First-principles data

Within PBEsol, InTaSe2 in P-6m2 is found to have a shear modulus G of 23 GPa and a Young's modulus of 61 GPa.
Y2Mo3O12 in Pba2 was studied in r2SCAN, where its compression modulus equals 47 GPa.
Within r2SCAN+rVV10, the (310) surface of Ga2AlAsTe3 in Cm is found to have a surface energy per unit area of 0.58 J/m².
Within r2SCAN, the (11-23) surface of Li2Cu3Zn in R-3m is found to have a work function φ of 3.86 eV.